potassium thallium indium iodide K2TlInI4 (P2/m); GGA-PBEsol; incompressibility 15 GPa
ZnSiAs2 (R3m); optB88-vdW; DOS within ~0.2 eV of E_F 0.159 states/eV per atom; mean Fermi speed 4.049 10⁵ m/s